Simulation summary

At the r2SCAN level, amorphous Fe0.62Zr0.2P0.18 (remark: a learned potential made the glass) shows a ρ of 6.91 g/cm^3. According to r2SCAN+rVV10, amorphous Al0.32Ge0.07Te0.61O1.84 (remark: a learned potential made the glass) has a ρ of 4.75 g/cm^3. At the r2SCAN+rVV10 level, amorphous Al50Si50 oxynitride with 8% N (remark: a learned potential made the glass) shows a ρ of 2.708 g/cm^3, a Young's modulus (Y) of 114.649 GPa, an average cation coordination of 4.184, an average distance between bonded atoms of 1.723 Å and a formation energy relative to the pure elements of -2.882 eV atom⁻¹. At the r2SCAN+rVV10 level, amorphous Te0.35Sb0.33Ge0.32 (remark: a learned potential made the glass) shows a ρ of 5.73 g/cm^3.